Calculated properties

PBEsol, with HSE06's band energies gives Au<sub>2</sub>PbCl<sub>8</sub> (I422, tetragonal) a hole momentum relaxation time of 4 fs, a mobility of holes along the most favourable axis, computed using full matrix elements of 2 cm² V⁻¹ s⁻¹, a density of states effective mass m*<sub>d</sub> of holes from HSE06 bands of 5.91 mₑ, a μ<sub>p</sub> ∥ c (uniaxial crystal) of 1 cm² V⁻¹ s⁻¹, a p-type Seebeck coefficient magnitude predicted by that model for 10¹⁸ carriers/cm³ of 690 μV/K and a hole mobility weighted by the density-of-states effective mass to the power 3/2 of 24 cm² V⁻¹ s⁻¹.